Q: What does r2SCAN meta-GGA give for cubic Rh7Tb4Sb6 (Im-3m)?
A: The electrons per atom (filled shells, Tb 5d) is 2.2, the band centre from the Fermi level (filled shells, Tb 5d) is -3.22 eV, the electrons per atom (filled shells, Rh 4d) is 8.4, the band centre from the Fermi level (filled shells, Rh 4d) is -2.82 eV, the electrons per atom (filled shells, Sb 5s) is 1.5 and the band centre from the Fermi level (filled shells, Sb 5s) is -10.53 eV.

Task: estimate the r2SCAN meta-GGA result for BaSrPd4Sn2 (P-6m2).
Answer: electrons per atom (filled shells, Ba 5p) 6.0, band centre from the Fermi level (filled shells, Ba 5p) -13.87 eV, electrons per atom (filled shells, Pd 4d) 9.5, band centre from the Fermi level (filled shells, Pd 4d) -2.96 eV, electrons per atom (filled shells, Sn 5s) 1.5 and band centre from the Fermi level (filled shells, Sn 5s) -7.77 eV

Q: What does r²SCAN+rVV10 give for tetragonal AlCd2AgTe4 (I-42m)?
A: The electrons per atom (filled shells, Ag 4d) is 9.9, the band centre from the valence band top (filled shells, Ag 4d) is -3.50 eV, the electrons per atom (filled shells, Cd 4d) is 10, the band centre from the valence band top (filled shells, Cd 4d) is -8.46 eV, the electrons per atom (filled shells, Al 3p) is 1.8 and the electrons per atom (filled shells, Te 5s) is 1.8.

Q: What does r2SCAN meta-GGA give for trigonal LaScAs2O8 (P-3m1)?
A: The electrons per atom (filled shells, As 4s) is 0.5, the band centre from the valence band top (filled shells, As 4s) is -7.96 eV, the electrons per atom (filled shells, As 4p) is 1.1, the band centre from the valence band top (filled shells, As 4p) is -4.40 eV, the electrons per atom (filled shells, O 2p) is 4.9 and the band centre from the valence band top (filled shells, O 2p) is -2.05 eV.

Q: What does r2SCAN meta-GGA give for tetragonal NbK2OF5 (I4)?
A: The electrons per atom (filled shells, K 3p) is 6.0, the band centre from the valence band top (filled shells, K 3p) is -10.04 eV, the electrons per atom (filled shells, Nb 4d) is 2.4, the band centre from the valence band top (filled shells, Nb 4d) is -3.02 eV, the electrons per atom (filled shells, O 2p) is 4.8 and the band centre from the valence band top (filled shells, O 2p) is -0.35 eV.

Q: What does r2SCAN meta-GGA give for tetragonal ZnCuSc2 (P4/mmm)?
A: The electrons per atom (filled shells, Sc 3d) is 2.0, the band centre from the Fermi level (filled shells, Sc 3d) is -1.77 eV, the electrons per atom (filled shells, Cu 3d) is 9.7, the band centre from the Fermi level (filled shells, Cu 3d) is -3.37 eV, the electrons per atom (filled shells, Zn 3d) is 9.9 and the band centre from the Fermi level (filled shells, Zn 3d) is -7.28 eV.

Task: estimate the r²SCAN+rVV10 result for GdPoCl (P4/nmm).
Answer: electrons per atom (filled shells, Gd 5d) 1.7, electrons per atom (filled shells, Gd 4f) 7.1, band centre from the valence band top (filled shells, Gd 4f) -5.98 eV, electrons per atom (filled shells, Po 6p) 4.5, band centre from the valence band top (filled shells, Po 6p) -2.08 eV and electrons per atom (filled shells, Cl 3p) 5.4

Q: What does r2SCAN meta-GGA give for orthorhombic Al2Au5La (Immm)?
A: The electrons per atom (filled shells, La 5d) is 2.0, the band centre from the Fermi level (filled shells, La 5d) is -2.70 eV, the electrons per atom (filled shells, La 4f) is 0.2, the band centre from the Fermi level (filled shells, La 4f) is -2.07 eV, the electrons per atom (filled shells, Au 5d) is 9.6 and the band centre from the Fermi level (filled shells, Au 5d) is -4.92 eV.

Task: estimate the r2SCAN meta-GGA result for La4Sn2P (C2/m).
Answer: electrons per atom (filled shells, La 5d) 2.1, band centre from the Fermi level (filled shells, La 5d) -1.76 eV, electrons per atom (filled shells, La 4f) 0.1, band centre from the Fermi level (filled shells, La 4f) -1.49 eV, electrons per atom (filled shells, Sn 5s) 1.4 and band centre from the Fermi level (filled shells, Sn 5s) -7.11 eV

Task: estimate the r2SCAN meta-GGA result for cubic IrBaKH6 (F-43m).
Answer: electrons per atom (filled shells, K 3p) 6.0, band centre from the valence band top (filled shells, K 3p) -12.26 eV, electrons per atom (filled shells, Ba 5p) 6.0, band centre from the valence band top (filled shells, Ba 5p) -11.43 eV, electrons per atom (filled shells, Ir 5d) 8.1 and band centre from the valence band top (filled shells, Ir 5d) -1.02 eV

Q: What does r2SCAN meta-GGA give for orthorhombic GaPtRhMn (Pmmm)?
A: The electrons per atom (filled shells, Ga 4s) is 1.2, the band centre from the Fermi level (filled shells, Ga 4s) is -7.55 eV, the electrons per atom (filled shells, Ga 4p) is 2.3 and the band centre from the Fermi level (filled shells, Ga 4p) is -4.29 eV.

Task: estimate the r2SCAN meta-GGA result for Zn2Ga2Sn (I4/mmm).
Answer: electrons per atom (filled shells, Sn 5s) 1.6, band centre from the Fermi level (filled shells, Sn 5s) -6.26 eV, electrons per atom (filled shells, Sn 5p) 2.1 and band centre from the Fermi level (filled shells, Sn 5p) -3.63 eV

Task: estimate the r2SCAN meta-GGA result for tetragonal Be2WTa2 (P4/mbm).
Answer: electrons per atom (filled shells, Ta 5d) 3.9, band centre from the Fermi level (filled shells, Ta 5d) -1.86 eV, electrons per atom (filled shells, W 5d) 4.8 and band centre from the Fermi level (filled shells, W 5d) -1.90 eV

Task: estimate the r²SCAN+U result for monoclinic FeCuLaCaO6 (Pc).
Answer: electrons per atom (filled shells, La 5d) 1.2, band centre from the Fermi level (filled shells, La 5d) -2.98 eV, electrons per atom (filled shells, La 4f) 0.2, band centre from the Fermi level (filled shells, La 4f) -1.99 eV, electrons per atom (filled shells, Cu 3d) 9.0 and band centre from the Fermi level (filled shells, Cu 3d) -4.16 eV

Q: What does r2SCAN meta-GGA give for Ce2AmO6 (P-3m1)?
A: The electrons per atom (filled shells, Ce 5d) is 1.3, the band centre from the Fermi level (filled shells, Ce 5d) is -3.81 eV, the electrons per atom (filled shells, Ce 4f) is 0.9, the band centre from the Fermi level (filled shells, Ce 4f) is -2.26 eV, the electrons per atom (filled shells, Am 6d) is 1.2 and the band centre from the Fermi level (filled shells, Am 6d) is -3.98 eV.

Q: What does r²SCAN+rVV10 give for C20H11N3 (P-1)?
A: The electrons per atom (filled shells, C 2p) is 2.7, the band centre from the valence band top (filled shells, C 2p) is -5.37 eV, the electrons per atom (filled shells, H 1s) is 0.7, the band centre from the valence band top (filled shells, H 1s) is -6.49 eV, the electrons per atom (filled shells, N 2p) is 3.6 and the band centre from the valence band top (filled shells, N 2p) is -4.80 eV.

Task: estimate the r2SCAN meta-GGA result for tetragonal Pt3IrSr2As4 (P-4m2).
Answer: electrons per atom (filled shells, As 4p) 3.7 and band centre from the Fermi level (filled shells, As 4p) -4.45 eV

Task: estimate the r²SCAN+U result for tetragonal Cd2CuF6 (P4_2/mnm).
Answer: electrons per atom (filled shells, Cu 3d) 9.1, band centre from the valence band top (filled shells, Cu 3d) -2.89 eV, electrons per atom (filled shells, Cd 4d) 9.9, band centre from the valence band top (filled shells, Cd 4d) -5.63 eV, electrons per atom (filled shells, F 2p) 5.8 and band centre from the valence band top (filled shells, F 2p) -2.81 eV

Task: estimate the r2SCAN meta-GGA result for hexagonal InPt2La (P6_3/mmc).
Answer: electrons per atom (filled shells, In 5s) 1.2, band centre from the Fermi level (filled shells, In 5s) -6.28 eV, electrons per atom (filled shells, In 5p) 2.0 and band centre from the Fermi level (filled shells, In 5p) -3.46 eV

Task: estimate the r2SCAN meta-GGA result for orthorhombic Fe2CrV (Cmm2).
Answer: electrons per atom (filled shells, V 3d) 4.0, band centre from the Fermi level (filled shells, V 3d) -1.83 eV, electrons per atom (filled shells, Cr 3d) 5.2, band centre from the Fermi level (filled shells, Cr 3d) -2.10 eV, electrons per atom (filled shells, Fe 3d) 6.8 and band centre from the Fermi level (filled shells, Fe 3d) -2.48 eV

Q: What does r²SCAN+rVV10 give for C13H19Cl2NO (P-1)?
A: The electrons per atom (filled shells, N 2p) is 3.6, the band centre from the valence band top (filled shells, N 2p) is -6.91 eV, the electrons per atom (filled shells, Cl 3p) is 5.4 and the band centre from the valence band top (filled shells, Cl 3p) is -1.24 eV.

Task: estimate the r2SCAN meta-GGA result for orthorhombic TiIn2O5 (Cmcm).
Answer: electrons per atom (filled shells, O 2p) 4.9 and band centre from the valence band top (filled shells, O 2p) -2.08 eV

Task: estimate the r2SCAN meta-GGA result for low-temperature covellite (CuS).
Answer: electrons per atom (filled shells, Cu 3d) 9.7, band centre from the Fermi level (filled shells, Cu 3d) -2.42 eV, electrons per atom (filled shells, S 3p) 4.7 and band centre from the Fermi level (filled shells, S 3p) -4.54 eV

Q: What does r2SCAN meta-GGA give for tetragonal Pd9V2Te (P4/mmm)?
A: The electrons per atom (filled shells, Te 5p) is 4.0 and the band centre from the Fermi level (filled shells, Te 5p) is -4.89 eV.

Task: estimate the r²SCAN+rVV10 result for orthorhombic Pt2Ba3Sb3 (Cmcm).
Answer: electrons per atom (filled shells, Ba 5p) 6.0, band centre from the Fermi level (filled shells, Ba 5p) -13.70 eV, electrons per atom (filled shells, Pt 5d) 9.2, band centre from the Fermi level (filled shells, Pt 5d) -3.08 eV, electrons per atom (filled shells, Sb 5s) 1.7 and band centre from the Fermi level (filled shells, Sb 5s) -9.33 eV

Task: estimate the r2SCAN meta-GGA result for orthorhombic CrCa3N4 (Pmn2_1).
Answer: electrons per atom (filled shells, Cr 3d) 4.2, band centre from the valence band top (filled shells, Cr 3d) -3.20 eV, electrons per atom (filled shells, N 2p) 4.4 and band centre from the valence band top (filled shells, N 2p) -1.90 eV

Task: estimate the r2SCAN meta-GGA result for cubic CoCaKH6 (F-43m).
Answer: electrons per atom (filled shells, K 3p) 6.0, band centre from the valence band top (filled shells, K 3p) -12.10 eV, electrons per atom (filled shells, Co 3d) 8.0, band centre from the valence band top (filled shells, Co 3d) -0.60 eV, electrons per atom (filled shells, H 1s) 1.4 and band centre from the valence band top (filled shells, H 1s) -2.38 eV

Q: What does r²SCAN+rVV10 give for monoclinic CsSeO2F (P2_1/m)?
A: The electrons per atom (filled shells, Cs 5p) is 6.0, the band centre from the valence band top (filled shells, Cs 5p) is -5.74 eV, the electrons per atom (filled shells, Se 4p) is 2.1, the band centre from the valence band top (filled shells, Se 4p) is -4.38 eV, the electrons per atom (filled shells, O 2p) is 4.9 and the band centre from the valence band top (filled shells, O 2p) is -1.89 eV.

Task: estimate the r2SCAN meta-GGA result for Sr3Pt3Si (C2/m).
Answer: electrons per atom (filled shells, Pt 5d) 9.3, band centre from the Fermi level (filled shells, Pt 5d) -3.12 eV, electrons per atom (filled shells, Si 3p) 3.1 and band centre from the Fermi level (filled shells, Si 3p) -3.75 eV

Q: What does r2SCAN meta-GGA give for orthorhombic Ga2NiYb (Cmcm)?
A: The electrons per atom (filled shells, Ga 4s) is 1.0, the band centre from the Fermi level (filled shells, Ga 4s) is -6.61 eV, the electrons per atom (filled shells, Ga 4p) is 2.2 and the band centre from the Fermi level (filled shells, Ga 4p) is -2.99 eV.

Q: What does r2SCAN meta-GGA give for orthorhombic Ga2Cu9Sr3 (Immm)?
A: The electrons per atom (filled shells, Cu 3d) is 9.8, the band centre from the Fermi level (filled shells, Cu 3d) is -3.11 eV, the electrons per atom (filled shells, Ga 4s) is 1.5, the band centre from the Fermi level (filled shells, Ga 4s) is -6.66 eV, the electrons per atom (filled shells, Ga 4p) is 3.1 and the band centre from the Fermi level (filled shells, Ga 4p) is -2.90 eV.

Q: What does r2SCAN meta-GGA give for tetragonal PtRhCoFe (I-4m2)?
A: The electrons per atom (filled shells, Pt 5d) is 9.0 and the band centre from the Fermi level (filled shells, Pt 5d) is -3.80 eV.